First-principles data

When the reaction BH3(g) + H* → BH2* + H2(g) (exchange with a surface group; the two bonds swap partners) at a surface Si atom on Si(111)-H surface (lateral cell area of 1.15 nm²) is calculated with rev-vdW-DF2//r2SCAN+rVV10 (remark: not checked against measurements), the pre-reaction adsorption energy, negative when bound is -0.79 eV and the E_rxn (separated products vs. separated reactants) is -0.04 eV.

We ran ωB97M-V//r2SCAN+rVV10 with a CCSD(T) cluster correction on the reaction O-SiMe3* + AlCl3 → O-AlCl2* + SiMe3Cl (inhibitor's displacement; following O-H* + SiMe3(NMe2) → O-SiMe3* + HNMe2; the grafted Si is bonded to one O of the surface) on α-cristobalite SiO2(101) with 4.9 single silanols per nm² (1.63 nm² cell) (remark: not checked against measurements) and found that its pre-reaction adsorption energy, negative when bound is -1.63 eV.